Relaxed structures from a DFT study of the gas-phase protolysis Co(CH2CHCH2)(CO)3 + (CH3)3CNH2 → Co((CH3)3CNH)(CO)3 + CH3CHCH2

They can include metastable forms and fragments. Learned potentials proposed many of the starting structures.

A free molecule (7 C, 1 Co, 10 H, 1 N and 3 O atoms, triplet), relaxed in ωB97X-D3(BJ):
22
pbc="F F F"
Co 1.89 -0.248 0.104
C -1.901 -0.666 -1.111
H -2.217 -1.669 -0.781
H -1.301 -0.784 -2.027
H -2.807 -0.088 -1.356
C -1.068 0.022 -0.016
C -0.622 1.404 -0.507
H -1.487 2.045 -0.74
H -0.022 1.913 0.265
H -0.014 1.311 -1.422
C -1.915 0.18 1.257
H -2.233 -0.807 1.634
H -2.822 0.779 1.07
H -1.326 0.67 2.048
N 0.123 -0.775 0.275
H -0.149 -1.695 0.598
C 2.819 -1.81 0.657
O 3.274 -2.791 1.004
C 2.707 1.023 1.242
O 3.153 1.772 1.971
C 2.729 0.04 -1.567
O 3.19 0.175 -2.597

A free molecule (7 C, 1 Co, 10 H, 1 N and 3 O atoms, singlet), relaxed in ωB97X-D3(BJ):
22
pbc="F F F"
Co 1.683 0.138 1.097
C -0.47 -1.473 -1.019
H -1.176 -1.772 -1.809
H 0.52 -1.38 -1.486
H -0.42 -2.277 -0.269
C -0.929 -0.168 -0.361
C -2.365 -0.358 0.155
H -2.734 0.563 0.637
H -3.051 -0.603 -0.672
H -2.404 -1.174 0.894
C -0.902 0.987 -1.375
H -1.237 1.924 -0.901
H 0.116 1.149 -1.76
H -1.563 0.779 -2.232
N -0.094 0.142 0.813
H -0.63 0.781 1.389
C 3.214 -0.515 1.768
O 4.159 -0.974 2.211
C 2.302 0.058 -0.579
O 2.77 0.152 -1.616
C 1.615 1.535 2.244
O 1.594 2.486 2.872

The products' complex (10 C, 1 Co, 16 H, 1 N and 3 O atoms, singlet), relaxed in ωB97X-D3(BJ):
31
pbc="F F F"
Co 1.273 0.827 -0.445
C 0.116 2.013 -1.926
H -0.843 2.177 -1.43
H 0.724 2.899 -2.129
C 0.368 0.821 -2.564
H 1.241 0.773 -3.227
C -0.632 -0.293 -2.709
H -0.139 -1.275 -2.766
H -1.202 -0.153 -3.644
C 1.86 -0.889 -0.563
O 2.329 -1.924 -0.655
C 1.351 1.873 0.999
O 1.362 2.513 1.946
C 2.818 1.459 -1.119
O 3.789 1.881 -1.538
C -0.939 -2.029 0.654
H -0.039 -2.362 0.121
H -1.759 -1.964 -0.078
H -1.191 -2.811 1.39
C -0.74 -0.671 1.346
C 0.342 -0.8 2.433
H 0.459 0.144 2.986
H 0.076 -1.585 3.16
H 1.319 -1.063 2
C -2.065 -0.287 2.026
H -1.962 0.667 2.57
H -2.38 -1.056 2.75
H -2.862 -0.173 1.274
N -0.47 0.36 0.323
H -1.319 -0.291 -1.853
H -0.883 1.219 0.669

The products' complex (10 C, 1 Co, 16 H, 1 N and 3 O atoms, singlet), relaxed in ωB97X-V:
31
pbc="F F F"
Co 1.263 0.836 -0.49
C 0.132 2.001 -1.868
H -0.843 2.167 -1.4
H 0.707 2.899 -2.117
C 0.395 0.795 -2.5
H 1.246 0.766 -3.195
C -0.621 -0.302 -2.692
H -0.144 -1.293 -2.758
H -1.164 -0.133 -3.64
C 1.874 -0.879 -0.562
O 2.336 -1.917 -0.649
C 1.353 1.849 0.988
O 1.357 2.481 1.94
C 2.808 1.483 -1.16
O 3.775 1.913 -1.576
C -0.947 -2.028 0.652
H -0.049 -2.365 0.112
H -1.772 -1.963 -0.076
H -1.195 -2.809 1.391
C -0.74 -0.667 1.339
C 0.341 -0.802 2.429
H 0.461 0.141 2.988
H 0.068 -1.588 3.154
H 1.321 -1.071 2.002
C -2.063 -0.274 2.02
H -1.954 0.682 2.562
H -2.382 -1.04 2.746
H -2.861 -0.157 1.267
N -0.474 0.361 0.308
H -1.335 -0.306 -1.856
H -0.894 1.223 0.642
